First-principles data

According to r2SCAN, the (001) surface of Y4Mg2C [Cmmm] (ending in YMg2 over Y3C and, on the other side, ending in Y3C over YMg2) has an average surface energy of the two slab faces of 1.01 J/m² and an average isotropic surface stress (positive = tensile) of 0.2 N/m.

At the r2SCAN level, the (0001) surface of Ti2S3 [R-3] (ending in half a plane of Ti over 3 S) shows a Ti surface-atom displacement along the outward normal, referenced to the slab center of -0.45 Å.

According to r²SCAN with HSE06 band edges, C(N) in chalcopyrite beryllium silicon nitride has an unpaired electron number in the q = +3 state of 0.00, an unpaired electron number in the q = +2 state of 1, an unpaired electron number in the q = +1 state of 0.00, an unpaired electron number in the q = 0 state of 1 and an unpaired electron number in the q = -1 state of 0.00.

According to HSE06, orthorhombic RhPS(010) [Pca2₁, No. 29] (outermost layer S, subsurface Rh, from the bulk band edges) has an electron affinity (EA) of 3.91 eV.

At the r2SCAN level, tetragonal CaCrNiAs₂ [I4̄m2, No. 119] shows a Cr–As nearest-neighbor distance of 2.40 Å, a Ni–As nearest-neighbor distance of 2.40 Å and a Ca–As nearest-neighbor distance of 3.18 Å.

According to r²SCAN+rVV10, monoclinic Y(SH)₂I [P2₁/m, No. 11] has a computed electronic band gap of a single layer of 2.70 eV and a computed monolayer bandgap with SOC of 2.56 eV.

According to r²SCAN+U, hexagonal Na₆MnO₄(101̄0) [P6₃mc, No. 186] (outermost layer Na, subsurface 2 Na, from the bulk band edges) has a VBM depth below vacuum of 1.98 eV.

At the r2SCAN level, the (100) surface of Zr3Sb [I-4] (ending in Zr over Sb) shows a Zr surface-atom displacement along the outward normal, referenced to the slab center of -0.23 Å.

At the r2SCAN level, the (100) surface plane of tolovkite (IrSbS) (outermost layer SbS, subsurface Ir, from the bulk band edges) shows a VBM depth below vacuum of 5.61 eV.

According to HSE06, O(P) in chalcopyrite magnesium germanium phosphide has a (+/0) charge transition level above the VBM of 0.51 eV, a (+/0) charge transition level below the CBM of 1.60 eV, a (0/−) charge transition level above the VBM of 1.25 eV and a (0/−) charge transition level below the CBM of 0.86 eV.

At the r2SCAN level, rhombohedral ScInS₂(101̄10) [R3̄m, No. 166] (outermost layer S, subsurface ScIn, from the bulk band edges) shows a VBM depth below vacuum of 4.46 eV.

According to r²SCAN+rVV10, neutral v(Mo) in rhombohedral YMo₆Te₈ [R3̄, No. 148] (Mo-rich growth conditions) has a ΔEf without atomic relaxation of 2.16 eV and a total magnetic moment change ΔM of 0.0 Bohr magnetons.

At the r²SCAN+rVV10 level, monoclinic Ni₂MnSe₃ [P2₁/m, No. 11] shows an average volume per atom of 18.9 Å^3/atom.

At the r²SCAN with HSE06 band edges level, v(N) in orthorhombic SrSi₆N₈ [Imm2, No. 44] (Wyckoff 4c, x = 0.21, y = 0, z = 0.56) (remark: further charges may be stable) shows an emission linewidth at 300 K for hole capture by the 0 charge state of 0.62 eV.

At the r²SCAN+rVV10 level, monoclinic TlReOCl₄ [C2/m, No. 12] shows a net spin moment of 0.00 μ_B/atom.

According to HSE06, a statistically disordered mixed crystal of Sr₂Mg₀.₂₅Ca₀.₇₅WO₆ [I4/m, No. 87] (remark: The cell didn't keep the structure that is given, since the atoms of one kind of site moved 0.35 Å together, so its values are those of a distorted form) has a computed E_gap of 4.61 eV.